Calculated properties

Cd-doped 3C-SiC (F-43m, 7.6×10²⁰ cm⁻³, 1.56% of Si sites substituted), periodic dopants in the neutral charge state, lattice vectors of the r2SCAN-relaxed undoped host, spin-orbit effects omitted | r²SCAN (remark: not checked against measurements) | spin magnetic moment per dopant atom: 2 μB | magnetic moment of the cadmium atom: 0.19 μB | magnetic moment on the neighbours of Cd: 0.67 μB
fluorine-doped 2H-MoS₂ (P63/mmc) at a doping level of 3.7×10²⁰ atoms/cm³ (1% S-site substitution), bulk layered crystal, periodic neutral dopants, undoped r2SCAN+rVV10 lattice, site symmetry m, no SOC | TASK on r2SCAN+rVV10 geometries (remark: not checked against measurements; another form is close in energy, and other methods may prefer it) | spin magnetic moment per dopant atom: 1 μB | magnetic moment of the fluorine atom: 0.04 μB | magnetic moment on the neighbours of F: 0.95 μB